CsAuSe<sub>3</sub>(110) surface (C2/c), 11.0 Å thick film / PET-OMat-S+D3(BJ) (machine-learned potential) / surface formation energy: 0.29 J m-2
K<sub>3</sub>BiO<sub>4</sub> (P-1), neutral O interstitial (O<sub>i</sub>), 32-atom supercell, elemental reference states / HSE / defect formation energy: 0.70 eV
Ba2ZrS2Te2 (I4/mmm) / N12 / volume per atom: 30.5 A^3/atom
Ti<sub>3</sub>GaC (P4/mbm) / GGA-PBEsol (remark: without LO-TO splitting) / maximum zone-center phonon frequency (no LO-TO splitting): 710 cm⁻¹
Mo<sub>2</sub>Ru<sub>3</sub>Co<sub>3</sub> (P-6m2), Mn substituting for Mo (Mn<sub>Mo</sub>) (site 2 of 2), 1 of 6 replaced / HSE / substitution energy E<sub>sub</sub>: 2.94 eV
CdZn<sub>2</sub>SSe<sub>2</sub> (C222) / r²SCAN / volume per atom: 21.2 A^3/atom
YAgSe<sub>2</sub>(001) surface (P-42<sub>1</sub>m), 8.6 Å thick film / HSE / surface formation energy: 0.42 J m-2
orthorhombic antiperovskite Ba<sub>3</sub>GeO(001) surface, 11.2 Å thick film / r²SCAN+D3(BJ) / conduction band minimum below the vacuum level: 1.58 eV